When the (10-10) surface of Fe3As (space group P63/mmc) (8.7 Å film) is calculated with DFT-PBEsol, the density of states within about 0.2 eV of the Fermi level is 0.751 states/eV per atom, the spin polarisation near the Fermi level is -3.05 % and the largest spin moment on one atom is 2.510 μB. We ran DFT-PBEsol on Cu2EuSi2 (space group I4/mmm) and found that its density of states within about 0.2 eV of the Fermi level is 1.336 states/eV per atom, its spin polarisation near the Fermi level is 76.27 % and its largest spin moment on one atom is 6.393 μB. We ran hybrid DFT (HSE06) on the (100) surface of W3Mo (space group I4/mmm) (4.5 Å film) (remark: doubtful) and found that its density of states within about 0.2 eV of the Fermi level is 0.650 states/eV per atom. When HfP2Pd2 (space group P-3m1) is calculated with DFT-PBEsol, the density of states within about 0.2 eV of the Fermi level is 0.618 states/eV per atom. When a (101) slab of CGa2V6 (approximately 9 Å thick, indexed in the ordered unit cell, with W on the outermost V sites) is calculated with GAM, the density of states within about 0.2 eV of the Fermi level is 0.857 states/eV per atom. We ran r2SCAN+D3(BJ)-ATM on Ir6Ti5Zn (001) (space group Immm) (18.5-Å-thick slab) and found that its density of states within about 0.2 eV of the Fermi level is 0.722 states/eV per atom. When AuCo3Sn2 (space group P-3m1) is calculated with DFT (LDA), the density of states within about 0.2 eV of the Fermi level is 0.927 states/eV per atom, the spin polarisation near the Fermi level is -14.31 % and the largest spin moment on one atom is 0.535 μB. We ran DFT (r2SCAN) on CaGePRh2 (space group I4mm) and found that its density of states within about 0.2 eV of the Fermi level is 0.499 states/eV per atom. When AgAu8 (110) (space group I4/mmm) (6.1-Å-thick slab) is calculated with DFT (r2SCAN) (remark: doubtful), the density of states within about 0.2 eV of the Fermi level is 0.318 states/eV per atom. We ran MS1 on Cu2NiZn3 (110) (space group P4/mmm) (5.6-Å-thick slab) (remark: doubtful) and found that its density of states within about 0.2 eV of the Fermi level is 0.410 states/eV per atom. When a (100) slab of CoGaPtTi (roughly 10 Å in thickness, outermost Ga sites occupied by Al) is calculated with hybrid DFT (HSE06), the density of states within about 0.2 eV of the Fermi level is 0.498 states/eV per atom. We ran hybrid DFT (HSE06) on AuMg8Rh2 (001) (space group C2/m) (6.2-Å-thick slab) and found that its density of states within about 0.2 eV of the Fermi level is 0.360 states/eV per atom. We ran r2SCAN+SOC on Au2Pd8Te (100) (space group C2/m) (13.7-Å-thick slab) and found that its density of states within about 0.2 eV of the Fermi level is 0.766 states/eV per atom. We ran MS0 on HfRhSi (100) (space group Pnma) (12.9-Å-thick slab) and found that its density of states within about 0.2 eV of the Fermi level is 0.542 states/eV per atom. We ran DFT-PBEsol on the (001) surface of CoPt5Ni6 (space group Immm) (16.8 Å film) and found that its density of states within about 0.2 eV of the Fermi level is 1.400 states/eV per atom, its spin polarisation near the Fermi level is -55.02 % and its largest spin moment on one atom is 1.966 μB. We ran DFT-PBEsol on Fe2NpSi2 (space group I4/mmm) and found that its density of states within about 0.2 eV of the Fermi level is 2.164 states/eV per atom, its spin polarisation near the Fermi level is 71.14 % and its largest spin moment on one atom is 3.066 μB.